First-principles data

Crystal  Symmetry  Case  Method  Remark  Spin polarization near E<sub>F</sub> [%]
Mn<sub>2</sub>ZnC  P6<sub>3</sub>/mmc  (10-10) surface plane, thickness t = 7.3 Å  r²SCAN  doubtful  -15.14